Simulation summary

When Fe substituting for Mo in rhombohedral HfZrWMo3 (R3m, rhombohedral) (1 out of 12) is calculated with RPBE (remark: doubtful: it includes the strain energy of another functional's geometry), the substitutional energy is 0.33 eV. We ran SevenNet-0 (machine-learned potential) on Ga substituting for Al (next to 3 Ag, 6 Al and 3 Cu) in rhombohedral AgCu2Al2 (R3m, rhombohedral) (1 out of 14) and found that its substitutional energy is 0.09 eV. We ran LDA on Pd substituting for Pt in ZrPtSi (Pnma) (1 in 8) (remark: doubtful: it includes the strain energy of another functional's geometry) and found that its substitutional energy is 0.40 eV. When Au substituting for Pt (next to 5 In and 3 Mg) in MgPt2In3 (R3m) (1 in 8) is calculated with r²SCAN (remark: doubtful: it includes the strain energy of another functional's geometry), the substitutional energy is 0.76 eV. When Ta substituting for Sn in SnGeSi2O8 (Immm) (1 in 4) is calculated with PBEsol (remark: doubtful), the substitutional energy is -2.33 eV. We ran PET-OMat-S+D3(BJ) (machine-learned potential) on P substituting for Se (site 1 of 3) in triclinic HfSn4S7Se3 (P1, triclinic) (1 out of 6) and found that its substitutional energy is 1.65 eV. We ran WC on Fe substituting for Pt in hexagonal BaPtSb (P-6m2, hexagonal) (1 out of 8) (remark: doubtful: it includes the strain energy of another functional's geometry) and found that its substitutional energy is 1.90 eV. When In substituting for Ag in AgLi5AlSn (R3m) (1 in 4) is calculated with PBE+D3(BJ) (remark: doubtful: it includes the strain energy of another functional's geometry), the substitutional energy is -0.11 eV. We ran PBE on P substituting for S in wurtzite zinc sulphide (P6_3mc, hexagonal) (1 out of 18) and found that its substitutional energy is 2.40 eV. When In substituting for Pb in tetragonal SrPbNb2O6 (P4/mmm, tetragonal) (1 out of 4) is calculated with PBE, the substitutional energy is -0.87 eV. When Ga substituting for Si in hexagonal WSi2 (P6222) (1 in 18) is calculated with PBE, the substitutional energy is 0.16 eV. When Ga substituting for Si (site 2 of 2) in Si3GeO8 (Cmmm) (1 in 6) is calculated with PET-OMat-S (machine-learned potential), the substitutional energy is 4.47 eV. When Ag substituting for Ru in rhombohedral RuPt (R-3m, rhombohedral) (+1% equibiaxial strain in (0001) ∥ cubic {111}, replacing 1 in every 16) is calculated with PET-OMat-S (machine-learned potential), the substitutional energy is 0.61 eV. When Ga substituting for Si in orthorhombic TiMoSi (Ima2, orthorhombic) (1 out of 8) is calculated with r²SCAN, the substitutional energy is 1.03 eV. We ran PBE on Cd substituting for Sn in Au2In3Sn (R3m) (1 in 4) (remark: doubtful: it includes the strain energy of another functional's geometry) and found that its substitutional energy is -0.19 eV. When Ga substituting for Zn (site 5 of 7) in Zn7S4Se2Te (R3m) (1 in 21) is calculated with PBEsol, the substitutional energy is 1.44 eV. We ran PBE+D3(BJ) on Sb substituting for W in hexagonal ordered W0.5Mo0.5S2 (P-6m2, hexagonal) (1 out of 4) and found that its substitutional energy is 5.45 eV. We ran MACE-MPA-0 (machine-learned potential) on Au substituting for Ta in Ta (Im-3m) (1 in 32) and found that its substitutional energy is -0.34 eV. When Sn substituting for Al (site 1 of 3) in rhombohedral ordered Ga0.5Al1.5O3 (R3, rhombohedral) (1 out of 12) is calculated with PBE+D3(BJ) (remark: doubtful: it includes the strain energy of another functional's geometry), the substitutional energy is 6.30 eV. We ran LDA on Se substituting for S (site 2 of 4) in GeSb2S4 (R3m) (1 in 16) and found that its substitutional energy is 0.07 eV. We ran SevenNet-l3i5 (machine-learned potential) on F substituting for O (3-fold site) in monoclinic InCu7O4 (C2/m, monoclinic) (1 out of 8) (remark: doubtful: it relaxed to a cell whose proportions differ from the given one's by over 8%) and found that its substitutional energy is -0.10 eV. We ran PBEsol on Bi substituting for Ti (site 2 of 2) in HfTi2VO8 (Cmm2) (1 in 4) and found that its substitutional energy is 5.61 eV. When Br substituting for S in a sheet of hafnium disulfide (1 out of 24) is calculated with PBEsol (remark: doubtful), the substitutional energy is 0.03 eV. When Sn substituting for Sb in pyrite-type platinum diantimonide (1 out of 16) is calculated with PET-OMat-S (machine-learned potential), the substitutional energy is 0.16 eV.